Simulation summary

Ta35AgTe5Se5 in P2 | r²SCAN+rVV10 | bulk modulus: 95 GPa
Ti3GeN2 in P63/mmc, neutral N vacancy, N-rich | DFT-r2SCAN | defect formation energy: 3.4 eV
NaZr4N6 in Cmcm | DFT-r2SCAN | site magnetic moment (max.): 0.59 Bohr magnetons | magnetization: 0.00 T | lowest energy among non-FM spin configurations, referenced to FM: -18 meV per magnetic atom
Sc2S3 in P21/m | r²SCAN+rVV10 | formation energy per atom: -2.2 eV/atom; vs expt.: Sc2S3 (Fddd): formation enthalpy -1171.5 kJ/mol (298 K)
MnW17S36 in Amm2 | r²SCAN+rVV10 | formation energy per atom: -0.9 eV/atom
Y4Sc3Pd4 in Cmc21 | DFT-r2SCAN | V/N: 23 A^3/atom
Ce2Ta2C3(001) surface in C2/m | DFT-r2SCAN | surface energy: 1.4 J m⁻²
Mg3HfO2(BO3)2 in P21/c | DFT-HSE06 | calculated bandgap energy: 6.5 eV